Calculated properties

r2SCAN meta-GGA predicts that the As-N pair (As on Si's site and N off-centre on a vacant Ni site) in NiSi (Pnma) (MnP type structure, 96-site supercell) (remark: not checked against measurements; may include binding to the vacancy beside N; the interaction reaches far, so further shells and periodic images may matter; only an order of magnitude, with no vibrational entropy) has a common logarithm of the equilibrium pair formation constant at 100 °C (pairs over the product of unbound solutes, each normalised per host atom, at infinite dilution) of 4.2 and a common logarithm of the equilibrium pair formation constant at 400 °C (pairs over the product of unbound solutes, each normalised per host atom, at infinite dilution) of 2.7.
r2SCAN+rVV10//rev-vdW-DF2 predicts that SiI4* → SiI3* + I* on Co/Si-terminated CoSi2(110) (remark: the same calculation in rev-vdW-DF2 missed its lab check) has an activation barrier relative to the adsorbed reactant of 0.14 eV and a transition-state energy referenced to the vapor-phase reactant of -1.17 eV.
detailed balance with unit sticking on r2SCAN+rVV10//rev-vdW-DF2 gives ZrF3 adsorbed on Al-terminated D023-ZrAl3(110) (remark: the same calculation in rev-vdW-DF2 missed its lab check on binding energies) a log10 k_des (s⁻¹) at 200 °C of -13.0, a log10 k_des (s⁻¹) at 300 °C of -7.6 and a log10 k_des (s⁻¹) at 400 °C of -3.9.
PBEsol on r2SCAN geometries predicts that Ni on Ta's site in Ta4N5 (I4/m) (remark: not checked against measurements) has a solution energy of Ni relative to bulk Ni and bulk Ta of 3.61 eV.
RPBE//rev-vdW-DF2 gives the reaction 2 Ni(CH2CHCH2)Cp(g) + 7 Al(C2H5)3(g) → Ni2Al3(s) + 2 Al(CH2CHCH2)(C2H5)2(g) + 2 AlCp(g) + 17 C2H4(g) + 17/2 H2(g) (remark: this method missed its lab check, putting depositions too far uphill) an electronic energy change of the reaction, ΔE of 10.61 eV, a ΔG at 200 °C with each gas at 1 bar of -4.24 eV, a ΔG at 300 °C with each gas at 1 bar of -6.84 eV and a ΔG at 400 °C with each gas at 1 bar of -9.41 eV.
r2SCAN on r2SCAN+rVV10 geometries gives a surface O atom (bonded to 2 Ti, and to Zr of the adsorbate; level with the adsorbate-free surface's top heavy atom; one of 2 alike) beside intact adsorbed ZrCl4 on pristine anatase TiO2(101) (surface coverage 0.86 nm⁻²) a ground-state Bader charge of O of -1.20 e and a final-state partial charge on O from Bader analysis, including the charge of the core hole of -0.77 e.
transition-state theory on HSE06-D3(BJ)//r2SCAN+rVV10 gives the reaction O-H* + SiH(NMe2)3 → O-SiH(NMe2)2* + HNMe2 (first ligand exchange) on hydroxylated α-Al2O3 ((0001)) with surface densities of 5.1 terminal and 5.1 bridging OH per nm² (1.37 nm² surface cell) (remark: r2SCAN+rVV10 missed its lab check on barriers; a lower path may exist) a lg(k/s⁻¹), adsorbed state → TS, at 100 °C of -0.3, a lg(k/s⁻¹), adsorbed state → TS, at 200 °C of 2.4, a lg(k/s⁻¹), adsorbed state → TS, at 300 °C of 4.1 and a lg(k/s⁻¹), adsorbed state → TS, at 400 °C of 5.4.
HISS predicts that oxygen vacancy (V_O) close to the interface between amorphous Al2O3 and amorphous SiO2 (at a depth of 0.5 Å in amorphous SiO2 from interface 1) (remark: one site in one model; a lower state of another sort isn't counted; the same calculation in HSE06 missed its lab check) has an ε(+2/0) − E_VBM, a-Al2O3 of 2.76 eV.
DFT (PBEsol) gives structurally amorphous Ru36Al54N10 (quenched from the melt) (remark: a learned potential made the glass) a total DOS per atom at the Fermi energy of 0.45 states/(eV atom).
r2SCAN meta-GGA gives an O atom (bonded to 2 Ga and 1 Zn; 2.66 Å from the defect) at an O vacancy (charge 0; the missing O was bonded to 2 Ga and 1 Zn; nearest metals Ga at 1.4 Å, Ga at 1.7 Å, Zn at 2.1 Å, Ga at 3.5 Å and Ga at 3.8 Å) in amorphous Ga-Zn oxide (Ga:Zn = 2:1) (remark: such values missed their lab check; a learned potential made the glass) an oxygen-17 quadrupolar coupling C_Q of 5.92 MHz and a quadrupolar asymmetry of 0.30.
PBEsol on r2SCAN geometries predicts that Cr diffusion via vacancies in Mo3Al (#223) (substitutional on the Mo site, paired with V_Mo) (remark: not checked against measurements) has an impurity–vacancy binding energy (positive if attractive) of 0.05 eV.
RPBE//rev-vdW-DF2 predicts that the reaction HCl* → Cl* + H* on Si-terminated PtSi(011) (axes b < a < c) precovered with 10.1 F per nm² (surface cell area 1.58 nm²) (remark: the layer has a lower arrangement that the search missed; the barrier may be far too high, as the path may not begin at the reactant's lowest pose; the surface itself rearranges; counts from the reactant's rearranged layer; the top may be too high, as its layer is in a higher form than the reactant's; may include a further rebuilding of the surface; the saddle is mainly another motion than the bond's breaking) has a transition-state energy referenced to the vapor-phase reactant of 1.02 eV and a change in transition-state energy from the clean surface, with both energies relative to the gas of 0.82 eV.
ωB97M-V//ωB97X-D3(BJ) predicts that the ligand-exchange pathway from PtF6 + BCl3 to PtClF5 + BCl2F in the gas phase (remark: not checked against measurements; strong spin-orbit coupling is left out) has an enthalpy of the transition state at 298 K relative to the separated reactants for step 1 of 2 on the triplet pathway of -103.1 kJ mol⁻¹.
RPBE on rescaled r2SCAN geometries gives I trapped at a vacancy of Al in NiAl (Pm-3m) (I next to 8 Ni and 6 Al, including the vacancy's formation, I taken from HI with release of H2, removed Al referred to the pure element) (remark: not checked against measurements) a heat of solution without zero-point correction of 4.96 eV and a heat of solution with the ZPE correction calculated in r2SCAN of 4.98 eV.
r2SCAN+rVV10//rev-vdW-DF2 gives the reaction cyclo[CH(SiI3)CHCHCHCH]* → (Cp)* + SiI3* on Si-terminated ZrSi2(021) (axes c < a < b) (remark: the same calculation in rev-vdW-DF2 missed its lab check) an activation barrier relative to the adsorbed reactant of 1.38 eV and a transition-state energy referenced to the vapor-phase reactant of -0.49 eV.
HSE06 hybrid DFT predicts that the complex formed by Cl substituting for C and vanadium substituting for Si in 4H-carborundum (4H polytype, charge +2, spin 1, on the quasi-cubic site of C and the quasi-cubic site of Si, about C3v symmetry, nucleus: Cl with 3 Si at 2.29 Å and 1 V at 2.35 Å, part of the defect, 2.35 Å from the atom with the most spin) (remark: the isotropic part lacks core polarization; in a test radical the isotropic part was over 25% off the all-electron value) has a ³⁵Cl principal hyperfine coupling constant of smallest magnitude of -6.87 MHz, an intermediate-magnitude principal value of the ³⁵Cl hyperfine tensor of -6.87 MHz and a largest-magnitude principal value of the ³⁵Cl hyperfine tensor of -8.73 MHz.